Calculated properties

Within hybrid DFT (HSE06), hexagonal Mo3Ge (P63/mmc, No. 194) is found to have a DOS near EF (about ±0.2 eV) of 0.416 states/eV per atom.